Simulation summary

Task: estimate the HSE06-D3(BJ)//r²SCAN+rVV10 result for the ligand transfer F* + CH3COOH → CH3COO* + HF, which hands CH3COO to a top Si atom (originally bonded to 3 O and 1 F) on (101) surface of α-cristobalite SiO2 with 4.9 F/nm² (surface unit cell of 1.63 nm²) (remark: not checked against measurements).
Answer: ΔE_ads before reaction (negative if bound) -0.48 eV, reaction energy ΔE = E(separated products) − E(separated reactants) 0.44 eV, energy of reaction from the isolated reactants to the adsorbed products, without desorption -0.02 eV and product desorption energy 0.46 eV

Task: estimate the PBEsol result for the band of the bend of OH bonded to two Al (the highest in wavenumber of 3 such; one mode per cell) at the reacting site after the step O-H* + (O)2MoF4* → (O)3MoF3* + HF (earlier: MoF6 binds at O-H and loses F as HF, then the grafted group loses F as HF to another O-H) on hydroxyl-covered (0001) face of alpha-Al2O3 with 15.3 bridged OH groups/nm² (1.4 nm² supercell) (remark: such values missed their lab check in r2SCAN+rVV10; the product may have lower forms).
Answer: vibrational frequency in the harmonic approximation 1053 cm⁻¹

Q: What does r²SCAN-D4/SMD//B3LYP-D4 with no outer waters give for the aqueous conversion of [Ce(C6H5O3)(H2O)6]²⁺ (dodecahedral, doublet, ligand bound by 1 carbonyl O and 1 phenolic O) to [Ce(C6H5O3)(H2O)7]²⁺ (capped square antiprismatic, doublet, ligand bound by 1 carbonyl O and 1 phenolic O) (balanced by liquid water; ligand, in any protonation state: maltolate) (remark: not checked against measurements; Ce's f orbital was held fixed, which can move it by several kJ/mol)?
A: The standard free energy change ΔG° at 25 °C is 2.5 kJ/mol.

Q: What does r²SCAN on r²SCAN+rVV10 geometries give for one He atom in borosilicate glass with four B to 15 Si (modelled as Si30B8O72) (remark: not checked against measurements; the glass is a bond-switching model)?
A: The median over 5 cells of the minimum solution energy (relative to the free gas, negative if bound) is -0.01 eV.

Q: What does DD-RSH-CAM give for a gold dopant on an aluminum site (Au(Al)) in Al5Y3O12 garnet (at the 24d position, 4 × O at ⟨d⟩ = 1.77 Å)?
A: The ZPL energy for electron capture by the 0 charge state is 4.19 eV, the Franck–Condon relaxation energy on electron trapping by the 0 charge state is 2.18 eV, the average phonon energy ⟨ħω⟩ for electron trapping at a defect of charge 0 is 67 meV, the Huang–Rhys factor (lower bound) for electron capture in the 0 charge state is 32.5, the classical barrier for nonradiative electron capture in the 0 charge state is 0.46 eV and the emission peak energy for radiative electron capture in charge state 0 is 2.01 eV.

Task: estimate the r2SCAN result for an O atom (bonded to 3 In; 2.16 Å from the defect) at interstitial H (charge -1; as a hydroxyl; nearest metals In at 2.4 Å, Zn at 2.5 Å, In at 2.7 Å, In at 2.9 Å and In at 2.9 Å) in amorphous indium-zinc oxide (5:1 In:Zn) (remark: such values missed their lab check; a learned potential made the glass; it may ionize in a larger cell; metals trap two of the electrons, and in HSE06 such forms are almost never as stable as charge +1).
Answer: ¹⁷O C_Q 4.58 MHz and asymmetry parameter of the nuclear quadrupole interaction 0.34

Q: What does r²SCAN+rVV10 with HSE06 band edges give for interstitial Mn in gamma-InSe (R3m) (remark: not converged with the cell's size; a lower state may be missing; less sure for a partly filled d or f shell; a charge may not be stable)?
A: The transition level ε(+1/+2) measured from the VBM is 0.99 eV, the transition level ε(+1/+2) measured down from the CBM is 0.16 eV, the transition level ε(0/+1) measured from the VBM is 1.07 eV and the donor ionization energy (0/+1) is 0.08 eV.

Task: estimate the LDA result for a bilayer of GaSe-type Ga2SeTe (Te-Ga-Ga-Se from the bottom) on SnSe2 midway between AbC AccA and AbC BaaB stacking (sites labeled bottom to top, uppercase for anions and lowercase for cations, strained to the same lattice parameter) (remark: not checked against measurements; rough, as the gap is nearly or fully closed).
Answer: energy relative to AbC AccA stacking 32.41 meV per unit cell, vertical separation between the closest atomic planes of neighboring layers 3.203 Å and ΔV (top vacuum − bottom vacuum) 150.8 mV